Simulation summary

(010) monoclinic PtNiCu2 surface (C2/m, monoclinic), film 7.9 angstroms in thickness / PBEsol / magnetization M 0.12 μB per atom
Li2O (Fm-3m), (111) surface, 10.7 Å film / r2SCAN / ionization potential 4.14 eV
(110) tetragonal MoGeSi surface (I4mm, tetragonal), film 11.5 angstroms in thickness / PBE / calculated band gap 0.00 eV
monoclinic ordered Ge0.5Si2.5N4 (Pm, monoclinic), neutral Si_i, supercell of 28 atoms / HSE06@PBE / calculated maximum gap around the Fermi energy 2.523 eV / calculated occupied-unoccupied gap 2.523 eV
Pt3Te2 (I4/mmm) / PBE+D3(BJ) / lowest optical phonon frequency at Γ (imaginary shown as negative) 26.33 cm-1
B2 NiAl (Pm-3m), Co substituting for Ni, 1 in 16 / PBE / density of electronic states g(E) within roughly 0.4 eV on either side of the Fermi level 0.465 states/eV per atom
In2PAs (R3m), (11-20) surface, 8.6 Å film / LDA / electron affinity 4.23 eV
InSb (indium antimonide), (110)-oriented surface, film 6.9 angstroms in thickness / optB88-vdW / ionization potential 4.61 eV; vs experiment: ionisation energy 4.77 eV (single crystal, (110) face, 300 K, p-type, 5e14 cm-3, photoelectric emission)
monoclinic indium monoselenide / LDA / volume 24.9 Å^3/atom
orthorhombic MgCuO2 (Amm2, orthorhombic) / r2SCAN / density of electronic states g(E) within roughly 0.4 eV on either side of the Fermi level 0.354 states/eV per atom
MnP-type nickel germanide / PBEsol / density of electronic states g(E) within roughly 0.4 eV on either side of the Fermi level 0.311 states/eV per atom
(001) monoclinic ordered Ge0.25Si0.75 surface (P2/m, monoclinic), 13.4 Å layer with hydrogen surface passivation / PBEsol / calculated minimum vertical band gap 0.568 eV